## Ti12CO3N2 [Cmm2], at 2.5 GPa
DFT-PBEsol results
density of states within about 0.4 eV of the Fermi energy: 0.535 states/eV per atom

## HgZnSn2Sb4 [Fmm2]
MACE-MPA-0 (machine-learned potential) results
volume per atom: 34.0 Å3/atom

## Mg2Ta2O7 [C2/m]
HSE06+BSE results
E_b (lowest direct exciton): 1.391 eV
first bright exciton energy E_X: 4.194 eV
strong-absorption onset (α = 10 μm⁻¹): 4.362 eV
reflectivity at 589 nm: 10.25 %
refractive index at 589 nm: 1.942

## C50H48N6O2 [P-1]
mBEEF results
remark: doubtful
m_h* (harmonic average over directions): 3.581 m_e